First-principles data

Formula  Space group  System  Functional  E_vac − E_VBM [eV]
Ga2AsP  Cm, #8  (010) surface plane, 5.9 Å film  rSCAN  5.75